Calculations on Al2 Fe1 Mn1 Rh2 Ti2 (space group P-4m2) with HSE06 yield a density of states within about 0.4 eV of the Fermi level of 0.210 states/eV per atom, a spin polarisation near the Fermi level of 26.62 % and a largest spin moment on one atom of 3.368 μB.
Calculations on Si_In in rock-salt InP (substitution level 1/16) with r2SCAN+D4 yield a density of states within about 0.4 eV of the Fermi level of 0.434 states/eV per atom.
With r²SCAN, we obtain for Mn_Fe (next to 3 Fe and 5 Si) in Fe11 Si5 (space group Pm-3m) (substitution level 1/22) a density of states within about 0.4 eV of the Fermi level of 0.678 states/eV per atom, a spin polarisation near the Fermi level of -5.97 %, a net spin moment of the cell of 32.46 μB and a largest spin moment on one atom of 2.777 μB.
Calculations on Co_Ni (next to 9 Ni and 3 Pd) in Ni2 Pd1 Pt1 (space group R-3m) (25% Co doping) with GGA-PBEsol yield a density of states within about 0.4 eV of the Fermi level of 1.403 states/eV per atom, a spin polarisation near the Fermi level of -44.28 %, a net spin moment of the cell of 4.361 μB and a largest spin moment on one atom of 1.891 μB.